Computed values

When Ti4Au (space group Fmmm, No. 69) is calculated with PBEsol (remark: doubtful: it relaxed to a cell whose proportions differ from the given one's by over 8%), the average volume per atom is 16.5 Å^3/atom.